DFT results

gaseous Cr(CO)5(CNMe)⁺, doublet, cation of: pentacarbonyl(methyl isocyanide)chromium | ωB97X-D3(BJ) | shortest center-to-ligand Cr-C distance: 1.972 angstrom | largest Cr–C separation between centre and ligand: 2.050 angstrom | minimum bond angle θ(C–Cr–C): 85 ° | maximum C–Cr–C valence angle: 180 °